First-principles data

Compound	System	Theory	Remark	s-projected atomic spin population (PAW sphere) [electrons]	p spin population ρp inside the atom's PAW sphere [electrons]	d component of the site-projected spin magnetisation (PAW sphere) [electrons]
InGaZnO₄ in the amorphous phase	In atom (neighbours O at 2.07, 2.07, 2.08, 2.17 and 2.38 Å; nearest metal In at 3.20 Å; 3.88 Å from the defect) at interstitial H (charge 0; as H on metal; nearest metals Zn at 1.7 Å, Zn at 2.0 Å, Ga at 2.7 Å, Zn at 2.9 Å and In at 3.2 Å)	HSE06 on r2SCAN geometries	a learned potential made the glass; this form is never the stable one in HSE06	-0.001	-0.001	0.000